Simulation summary

1. Sc-substituted AlN in the rocksalt structure (Sc cation-site fraction 8.33%), stress-free, one quasi-random Al44Sc4N48 cell: HSE06 on r²SCAN+rVV10 geometries (remark: the same calculation in r2SCAN+rVV10 missed its lab check) energy relative to the wurtzite phase 244.3 meV per formula unit